Computed values

Formula, System, Functional, Remark, Result
clean RuAl(110) slab, "surface Ru atom (bonded to 6 Al and 4 Ru, and to C of the adsorbate; 0.1 Å above the adsorbate-free surface's top heavy atom) beside reacted COS (split into CO (on Ru) and S (on Al and Ru)), 1.00 nm⁻² coverage", PBEsol ΔSCF on r²SCAN+rVV10 geometries, "its lab check passed, but had no case like this; other products may be lower", Ru 3d5/2 binding energy shift relative to the substrate peak 0.54 eV
bare Ru(0001), "Ru atom (bonded to 4 O, and to Ru of the surface) of intact adsorbed RuO4, coverage 0.99 per nm²", PBEsol ΔSCF on r²SCAN+rVV10 geometries, "not checked against measurements; partly dissociated, with a bond stretched by over 18%; at best metastable, as a reacted form is lower; less sure for a transition metal in a compound", "ΔEB(Ru 3d5/2) relative to Ru bound to 4 O in RuO4(g), with the adsorbate-free work function φ added to the Fermi-referenced EB -8.50 eV"